HSE06 run on Li3CrMo2O6 (C2/m) (remark: not the ground state; doubtful: it includes the strain energy of another functional's geometry) finished: formation enthalpy = -2.0 eV/atom
mBEEF run on TaSi3C4 (R3m) finished: formation enthalpy = -0.1 eV/atom
MACE-MPA-0 (machine-learned potential) run on Zr3TiPb2O4 (Amm2) finished: formation enthalpy = -2.1 eV/atom
HSE06 run on CdSnTe2 (R-3m) (remark: doubtful: it includes the strain energy of another functional's geometry) finished: formation enthalpy = -0.3 eV/atom
LDA run on FrK2TaO4 (I-42m) finished: formation enthalpy = -2.5 eV/atom
MACE-MPA-0 (machine-learned potential) run on CaBeAsH (P3m1) finished: formation enthalpy = -0.8 eV/atom
r2SCAN run on Ag2CuSbSe4 (I-4) finished: formation enthalpy = -0.2 eV/atom
PBEsol run on NiAu3In8 (Pm-3m) finished: formation enthalpy = -0.2 eV/atom
PBEsol run on MgZrZn (P4/nmm) finished: formation enthalpy = -0.1 eV/atom
r2SCAN run on Na3LuBrCl5 (P1) finished: formation enthalpy = -2.2 eV/atom
PET-MAD-S 1.6 (machine-learned potential) run on LiYTe2 (P4/mmm) finished: formation enthalpy = -1.5 eV/atom
PBEsol run on Cs5AuO2Te (P4/mmm) finished: formation enthalpy = -1.1 eV/atom
optB88-vdW run on Co3CuAl2 (P4mm) finished: formation enthalpy = -0.2 eV/atom
optB88-vdW run on Pb5S2Se3 (R-3m) (remark: doubtful: it includes the strain energy of another functional's geometry) finished: formation enthalpy = -0.6 eV/atom
LDA run on VNb2Mn3 (P4/mmm) (remark: doubtful: it includes the strain energy of another functional's geometry) finished: formation enthalpy = -0.1 eV/atom
PBEsol run on Er3InO (Pm-3m) finished: formation enthalpy = -1.6 eV/atom
PBEsol run on Ge2Sn3 (Imma) finished: formation enthalpy = 0.1 eV/atom
BEEF-vdW run on Sc8Te7S5 (C2) (remark: doubtful: it includes the strain energy of another functional's geometry) finished: formation enthalpy = -1.5 eV/atom
SevenNet-0 (machine-learned potential) run on Hf2GeN4 (P-3m1) finished: formation enthalpy = -0.9 eV/atom
PBEsol run on Mg3Pb4S7 (R-3m) finished: formation enthalpy = -0.9 eV/atom
PBEsol run on Cd2SnSiP4 (I-4) finished: formation enthalpy = -0.1 eV/atom
r2SCAN+rVV10 run on PbHgSn2Se4 (Pmmm) (remark: doubtful: it includes the strain energy of another functional's geometry) finished: formation enthalpy = -0.4 eV/atom
PET-OMat-S+D3(BJ) (machine-learned potential) run on TiSnS4 (P3m1) finished: formation enthalpy = -0.9 eV/atom
optB88-vdW run on RbSr2TaO5 (Immm) finished: formation enthalpy = -3.2 eV/atom